Task: estimate the r2SCAN+rVV10 with HSE06 band edges result for the tetragonal CuAlTe2 (110)/cubic BN (110) interface.
Answer: hole barrier from CuAlTe2 into BN 2.34 eV and electron barrier from BN into CuAlTe2 -1.34 eV

Task: estimate the r2SCAN+rVV10 with HSE06 band edges result for the orthorhombic YScO3 (001)/cubic Ca3PN (110) interface.
Answer: hole barrier from YScO3 into Ca3PN -3.91 eV and electron barrier from Ca3PN into YScO3 0.773 eV

Q: What does r²SCAN give for MnFe4CoRh2 (P4/mmm)?
A: The theoretical band gap Eg is 0.00 eV.

Q: What does r2SCAN+rVV10 give for I-4 Ni3P(110) on F-43m AgI(100)?
A: The minimum interfacial distance is 2.58 Å and the interface dipole potential step ΔV is -0.212 eV.

Task: estimate the r2SCAN+rVV10 result for an orthorhombic ZnGeN2 (100)/hexagonal ZnO (10-10) junction.
Answer: work of separation 3.11 J/m², minimum interfacial distance 1.85 Å and interface dipole potential step ΔV 0.496 eV

Task: estimate the r2SCAN+rVV10 with HSE06 band edges result for the cubic KI (100)/cubic BeSe (110) interface.
Answer: hole barrier from KI into BeSe -0.509 eV and electron barrier from BeSe into KI 0.866 eV

Task: estimate the r²SCAN result for a Cd/GaP (001) stack.
Answer: areal energy density of the interface 0.765 J/m²

Task: estimate the r2SCAN+rVV10 result for the ML antimonene/Zn (10-10) interface.
Answer: vacuum level (VL) shift due to the added sheet -0.152 eV

Task: estimate the r2SCAN+rVV10 result for a cubic MgSe (100)/hexagonal GaN (11-20) junction.
Answer: work of separation 2.02 J/m², minimum interfacial distance 2.09 Å and interface dipole potential step ΔV -0.579 eV

Task: estimate the r2SCAN with HSE06 band edges result for a Ho/BP (110) stack (remark: this method failed a lab check: a barrier's change between two contacts on one III–V crystal; this method failed a lab check: a barrier's change between two nitrides or other such compounds on Si or Ge; 4f levels left out).
Answer: Schottky barrier height for electrons 1.28 eV and Schottky barrier height for holes 0.664 eV

Task: estimate the r2SCAN+rVV10 result for a W (110) (Im-3m)/hexagonal BeO (11-20) junction (remark: this method failed a lab check: work of separation).
Answer: work of separation 1.27 J/m²

Q: What does r2SCAN+rVV10 give for P42/mnm SnO2(110) on Pmmn CrSBr(001)?
A: The work of separation is 0.250 J/m², the minimum interfacial distance is 3.04 Å and the interface dipole potential step ΔV is 0.103 eV.

Task: estimate the r²SCAN result for TiNi9Ge2 (P4/mmm, No. 123).
Answer: modulus of rigidity 95 GPa and Young's modulus of elasticity 248 GPa

Q: What does r²SCAN give for the Al0.9Si0.1O0.34N0.8/4H-SiC interface (remark: a learned potential made the glass)?
A: The mass density of the insulator is 2.94 g/cm³ and the gate dielectric optical permittivity ε_opt is 3.77.

Task: estimate the r2SCAN+rVV10 result for Fm-3m Cu(100) on R-3m Sr3V2O8(01-15).
Answer: minimum interfacial distance 2.00 Å and interface dipole potential step ΔV 1.22 eV

Task: estimate the r2SCAN+rVV10 result for I4/mcm CuAl2(110) on Pnna BiTaO4(010) (remark: this method failed a lab check: work of separation).
Answer: work of separation 0.681 J/m²